With harmonic transition-state theory on r2SCAN+rVV10//rev-vdW-DF2, we obtain for the reaction CH3CH2OH* + F* → CH3CH2O* + HF* on Rh(111) precovered with 9.9 F per nm² (1.01 nm² cell) (remark: the same calculation in rev-vdW-DF2 missed its lab check on clean surfaces' barriers; an adsorbed state may be short-lived; the slab's lower magnetic state isn't used) a log10 of the reverse rate constant in s⁻¹ at 300 °C, per site at unit coverages of 2.8.

With harmonic transition-state theory on RPBE//rev-vdW-DF2, we obtain for the decomposition of surface-bound CH3F to surface-bound CH3 and F on Si-terminated ZrSi2(021) (c < a < b) (remark: a structure isn't fully relaxed) a log10 of the reverse rate constant in s⁻¹ at 300 °C, per site at unit coverages of -13.6 and a log10 of the reactive uptake coefficient per gas-surface collision at T = 300 °C of -9.4.

Calculations on the reaction O3* → O2* + O* on Ir(111) precovered with 1.9 acac per nm² (1.61 nm² cell, acac: acetylacetonate) with harmonic transition-state theory on r2SCAN+rVV10//rev-vdW-DF2 (remark: the same calculation in rev-vdW-DF2 missed its lab check on clean surfaces' barriers; an adsorbed state may be short-lived; no saddle was found on the path) yield a log10 of the reverse rate constant in s⁻¹ at 300 °C, per site at unit coverages of -7.2.

With harmonic transition-state theory on RPBE//rev-vdW-DF2, we obtain for the surface reaction SiF2(CH3)2_ads → SiF2CH3_ads + CH3_ads over Pt(111) a log10 of the reverse rate constant in s⁻¹ at 300 °C, per site at unit coverages of -7.4 and a log10 of the reactive uptake coefficient per gas-surface collision at T = 300 °C of -21.2.

With harmonic transition-state theory on rev-vdW-DF2, we obtain for the reaction Si3H8* → SiH3SiH2* + SiH3* on Co/Si-terminated CoSi(100) precovered with 2.6 acac per nm² (1.56 nm² cell, acac: acetylacetonate) (remark: this method missed its lab check on clean surfaces' barriers) a log10 of the reverse rate constant in s⁻¹ at 300 °C, per site at unit coverages of 6.3 and a log10(reaction probability per collision from the gas) at 300 °C, site blocking by the layer ignored of -3.4.

With harmonic transition-state theory on optB88-vdW//rev-vdW-DF2, we obtain for the reaction AlClI2* → AlI2* + Cl* on Al-terminated NiAl(100) (remark: the same calculation in rev-vdW-DF2 missed its lab check on barriers; an adsorbate has partly split) a log10 of the reverse rate constant in s⁻¹ at 300 °C, per site at unit coverages of 9.3.

Calculations on the decomposition of AlH(CH3)2* to AlH(CH3)* + CH3* on Cl-covered Al/Sc-terminated Al3Sc(111) at 8.6 Cl/nm² (A = 1.16 nm²) with harmonic transition-state theory on optB88-vdW//rev-vdW-DF2 (remark: the same calculation in rev-vdW-DF2 missed its lab check on clean surfaces' barriers; an adsorbed state may be short-lived) yield a log10 of the reverse rate constant in s⁻¹ at 300 °C, per site at unit coverages of 2.3.

Calculations on the reaction SiH3Cl* → SiH3* + Cl* on Si-terminated Mo3Si(110) precovered with 8.9 Cl per nm² (1.35 nm² cell) with harmonic transition-state theory on r2SCAN+rVV10//rev-vdW-DF2 (remark: the same calculation in rev-vdW-DF2 missed its lab check on clean surfaces' barriers; the layer rearranges into a higher form than its reference, and a lower one may exist; the saddle has no imaginary mode on a rigid slab; DFT didn't follow the whole path) yield a log10 of the reverse rate constant in s⁻¹ at 300 °C, per site at unit coverages of 3.3.

With harmonic transition-state theory on r2SCAN+rVV10//rev-vdW-DF2, we obtain for H loss from adsorbed CH2 to give CH* and H* on the Al/Rh termination of RhAl(110) after preadsorption of 5.9 Al(CH3)/nm² (A = 1.01 nm²) (remark: the same calculation in rev-vdW-DF2 missed its lab check on clean surfaces' barriers; an adsorbed state may be short-lived; the surface itself rearranges; only an estimate, as no saddle converged) a log10 of the reverse rate constant in s⁻¹ at 300 °C, per site at unit coverages of 3.4.

With harmonic transition-state theory on r2SCAN+rVV10//rev-vdW-DF2, we obtain for the surface reaction H2(ad) → 2 H(ad) on Mo(110) with coadsorbed CO (12.5 nm⁻²) (A = 1.12 nm²) (remark: the same calculation in rev-vdW-DF2 missed its lab check on clean surfaces' barriers; getting through the layer probably has a higher barrier) a log10 of the reverse rate constant in s⁻¹ at 300 °C, per site at unit coverages of -5.6.

With harmonic transition-state theory on rev-vdW-DF2, we obtain for the reaction Ru(CH2CHCHCH2)(PhEt)* → Ru(CH2CHCHCH2)* + PhEt* on Ru(10-11) (PhEt: ethylbenzene) (remark: this method missed its lab check on barriers) a log10 of the reverse rate constant in s⁻¹ at 300 °C, per site at unit coverages of 8.4.

Calculations on SiH2I2* dissociation to SiHI2* + H* on the (111) face of Si-terminated CoSi2 carrying 1.8 PF3 per nm² (A = 1.12 nm²) with harmonic transition-state theory on RPBE//rev-vdW-DF2 yield a log10 of the reverse rate constant in s⁻¹ at 300 °C, per site at unit coverages of 1.5.

With harmonic transition-state theory on rev-vdW-DF2, we obtain for the reaction Co(EtCp)2* → Co(cyclo[C(CHCH3)CHCHCHCH])(EtCp)* + H* on Co(0001) (remark: this method missed its lab check on barriers; an adsorbate's ring lies on the surface, and has nearly left its metal) a log10 of the reverse rate constant in s⁻¹ at 300 °C, per site at unit coverages of -1.6.

Calculations on Cl loss from SiH2Cl2* to form SiH2Cl* and Cl* on the Si-terminated (111) facet of C54-type TiSi2 already bearing 5.9 I adatoms per nm² (A = 1.36 nm²) with harmonic transition-state theory on optB88-vdW//rev-vdW-DF2 (remark: the same calculation in rev-vdW-DF2 missed its lab check on clean surfaces' barriers; the surface itself rearranges; the layer has a lower arrangement that the search missed; counts from the reactant's rearranged layer; the saddle is mainly another motion than the bond's breaking) yield a log10 of the reverse rate constant in s⁻¹ at 300 °C, per site at unit coverages of 1.8.

With harmonic transition-state theory on rev-vdW-DF2, we obtain for the reaction NiCp(NO)* + H* → Ni(NO)* + CpH* on Ni(111) (remark: this method missed its lab check on barriers; a ligand is bound by another atom than usual; the path's real top is probably higher; only an estimate, as no saddle converged) a log10 of the reverse rate constant in s⁻¹ at 300 °C, per site at unit coverages of 7.7.

With harmonic transition-state theory on optB88-vdW//rev-vdW-DF2, we obtain for AlBrCl3* → AlCl3* + Br* over the clean Al-terminated D023-ZrAl3(110) surface (remark: the same calculation in rev-vdW-DF2 missed its lab check on barriers; no saddle, as the path falls straight to the products; a reactant or product has no intact minimum) a log10 of the reverse rate constant in s⁻¹ at 300 °C, per site at unit coverages of 7.6.

With harmonic transition-state theory on rev-vdW-DF2, we obtain for SiH4* + I* → SiH3* + HI* on NbSi2(10-12) (Si termination, precovered with 5.2 I per nm²) (A = 1.53 nm²) (remark: this method missed its lab check on clean surfaces' barriers; the layer rearranges into a higher form than its reference, and a lower one may exist; an adsorbed state may be short-lived; the barrier may be too high, as the path starts above the reactants' lowest state) a log10 of the reverse rate constant in s⁻¹ at 300 °C, per site at unit coverages of -2.2.

Calculations on the dissociation step Al(CH3)3(ad) → Al(CH3)2(ad) + CH3(ad) on Al/Ir-terminated IrAl(110) precovered with 15.6 × 10¹⁴ Ir atoms/cm² (A = 1.02 nm²) with harmonic transition-state theory on optB88-vdW//rev-vdW-DF2 (remark: the same calculation in rev-vdW-DF2 missed its lab check on clean surfaces' barriers; an adsorbed state may be short-lived; no saddle, as the path falls straight to the products; may be too fast, as any rise to the separated fragments isn't counted; a reactant or product has no intact minimum) yield a log10 of the reverse rate constant in s⁻¹ at 300 °C, per site at unit coverages of 8.8.

Calculations on cleavage of iodine from surface-bound SiCl2I2, with SiCl2I and I both staying adsorbed, on Mo5Si3(110) terminated by silicon with harmonic transition-state theory on RPBE//rev-vdW-DF2 (remark: DFT didn't follow the whole path) yield a log10 of the reverse rate constant in s⁻¹ at 300 °C, per site at unit coverages of 1.9 and a log10 of the reactive uptake coefficient per gas-surface collision at T = 300 °C of -10.0.

With harmonic transition-state theory on optB88-vdW//rev-vdW-DF2, we obtain for the reaction Ta((CH3)3CN)(N(CH3)2)3(NH3)* → Ta((CH3)3CN)(N(CH3)2)2(NH3)* + N(CH3)2* on N-terminated ε-TaN(10-11) (remark: the same calculation in rev-vdW-DF2 missed its lab check on barriers) a log10 of the reverse rate constant in s⁻¹ at 300 °C, per site at unit coverages of -7.3.

Calculations on the reaction SiH3CH3* → CH3* + SiH3* on Si-terminated MnP-type RhSi(011) (axes b < a < c) precovered with 20.2 Rh per nm² (A = 1.58 nm²) with harmonic transition-state theory on RPBE//rev-vdW-DF2 (remark: the path may rise further; only an estimate, as no saddle converged; further bonds break past the saddle) yield a log10 of the reverse rate constant in s⁻¹ at 300 °C, per site at unit coverages of -0.9 and a log10 of the reactive uptake coefficient per gas-surface collision at T = 300 °C of 0.0.

With harmonic transition-state theory on RPBE//rev-vdW-DF2, we obtain for SiI3(ads) → SiI2(ads) + I(ads) on NiSi(010) (Ni/Si termination, b < a < c) a log10 of the reverse rate constant in s⁻¹ at 300 °C, per site at unit coverages of 3.0.

Calculations on H transfer to the surface (AlH(CH3)2* → Al(CH3)2* + H*) on the Al-terminated RuAl(100) slab with a preadsorbed O layer of 16.7 atoms nm⁻² (A = 1.07 nm²) with harmonic transition-state theory on optB88-vdW//rev-vdW-DF2 (remark: the same calculation in rev-vdW-DF2 missed its lab check on clean surfaces' barriers; the surface itself rearranges; the layer rearranges into a lower form than its reference; an adsorbed state may be short-lived; the layer has a lower arrangement that the search missed; only an estimate, as no saddle converged; may be too fast, as any rise to the separated fragments isn't counted) yield a log10 of the reverse rate constant in s⁻¹ at 300 °C, per site at unit coverages of -3.3.

With harmonic transition-state theory on r2SCAN+rVV10//rev-vdW-DF2, we obtain for the reaction SiCH3* + H* → CH4* + Si* on Si-terminated tetragonal MoSi2(112) precovered with 14.5 O per nm² (A = 1.24 nm²) (remark: the same calculation in rev-vdW-DF2 missed its lab check on clean surfaces' barriers; the surface itself rearranges; the layer rearranges into a higher form than its reference, and a lower one may exist; the layer has a lower arrangement that the search missed; may include a further rebuilding of the surface) a log10 of the reverse rate constant in s⁻¹ at 300 °C, per site at unit coverages of -2.3.

With harmonic transition-state theory on r2SCAN+rVV10//rev-vdW-DF2, we obtain for the reaction CCHCHCC* → CHCHC* + C2* on Si/Ti-terminated Ti5Si3(0001) (remark: the same calculation in rev-vdW-DF2 missed its lab check on barriers; run without spin, with rev-vdW-DF2's change with spin added; the program warned about an electronic state; an adsorbed atom has sunk below the surface) a log10 of the reverse rate constant in s⁻¹ at 300 °C, per site at unit coverages of -18.1.

Calculations on bond scission in SiH2Cl2* giving SiH2Cl* + Cl* on Si-terminated tetragonal WSi2(112) after adsorption of an additional 14.5 Si atoms nm⁻² (A = 1.24 nm²) with harmonic transition-state theory on rev-vdW-DF2 (remark: this method missed its lab check on clean surfaces' barriers; the surface itself rearranges; the layer rearranges into a lower form than its reference; the search may have missed a lower arrangement of the layer) yield a log10 of the reverse rate constant in s⁻¹ at 300 °C, per site at unit coverages of -3.6 and a log10 of the reactive uptake coefficient per gas-surface collision at T = 300 °C of -3.8.

Calculations on the reaction HfCp2(NH)* + H* → HfCp(NH)* + CpH* on Hf/N-terminated HfN(100) with harmonic transition-state theory on RPBE//rev-vdW-DF2 (remark: the saddle is only one stage's, and another may be higher; the barrier may be far too high, as the path may not begin at the reactant's lowest pose; DFT didn't follow the whole path) yield a log10 of the reverse rate constant in s⁻¹ at 300 °C, per site at unit coverages of -0.2.

Calculations on Si3H8* scission to SiH3SiH2SiH2* + H* on Si-terminated PtSi (011) (axis convention b < a < c) precovered by 15.8 Si nm⁻² (A = 1.58 nm²) with harmonic transition-state theory on RPBE//rev-vdW-DF2 (remark: the surface itself rearranges; the layer rearranges into a lower form than its reference; an adsorbed state may be short-lived; the search may have missed a lower arrangement of the layer) yield a log10 of the reverse rate constant in s⁻¹ at 300 °C, per site at unit coverages of -4.3.

Calculations on the splitting of CCHCHCHCC* into CCHCHCHC* + C* on Si-terminated TiSi(210) (b < c < a axis setting) with harmonic transition-state theory on RPBE//rev-vdW-DF2 (remark: the surface itself rearranges) yield a log10 of the reverse rate constant in s⁻¹ at 300 °C, per site at unit coverages of 9.0.

With harmonic transition-state theory on rev-vdW-DF2, we obtain for SiH2I2* → SiHI2* + H* on the Ni-terminated δ-Ni2Si(100) surface (b < a < c setting) with 5.7 Cl/nm² preadsorbed (A = 1.05 nm²) (remark: this method missed its lab check on clean surfaces' barriers) a log10 of the reverse rate constant in s⁻¹ at 300 °C, per site at unit coverages of 6.4 and a log10(reaction probability per collision from the gas) at 300 °C, site blocking by the layer ignored of 0.0.

With harmonic transition-state theory on RPBE//rev-vdW-DF2, we obtain for the elementary step SiH4(ads) → SiH3(ads) + H(ads) on CsCl-structured RuSi(110) terminated by both Ru and Si, at CO precoverage of 6.2 nm⁻² (A = 0.97 nm²) a log10 of the reverse rate constant in s⁻¹ at 300 °C, per site at unit coverages of 4.9 and a log10(reaction probability per collision from the gas) at 300 °C, site blocking by the layer ignored of -8.8.

Calculations on the reaction CH3* → CH2* + H* on Al-terminated Al3Ti(110) precovered with 8.6 CH3 per nm² (A = 1.4 nm²) with harmonic transition-state theory on optB88-vdW//rev-vdW-DF2 (remark: the same calculation in rev-vdW-DF2 missed its lab check on clean surfaces' barriers; the surface itself rearranges; the layer rearranges into a lower form than its reference; an adsorbed state may be short-lived; the layer has a lower arrangement that the search missed; the layer is metastable; only an estimate, as no saddle converged; may be too fast, as any rise to the separated fragments isn't counted) yield a log10 of the reverse rate constant in s⁻¹ at 300 °C, per site at unit coverages of 3.2.